Computed values

With PBEsol, we obtain for the (100) facet of BiSbSe₃ (Pnma, #62) (11.6 Å thick layer) a nearest-neighbor distance averaged over all atoms of 2.711 Å, a film thickness measured between the outermost atomic centers of 11.03 Å and a min. internuclear distance of 2.587 Å.
With SCAN, we obtain for a neutral Cu interstitial in TiSi3C4 (R3m) (32-atom cell, from the pure elements) (remark: doubtful: it includes the strain energy of another functional's geometry) an E_f of 3.11 eV.
With r2SCAN, we obtain for Zr₄CN₃ (C2/m, #12) (remark: doubtful: the average over energy may be far from the value at the Fermi level itself, and can even change the other way) an average DOS within approximately ±0.4 eV of the Fermi level of 0.256 states/eV per atom.
Calculations on the (001) surface of Mg2ZnO3 (Immm) (9.1 Å film) with r2SCAN yield an EA of 2.55 eV.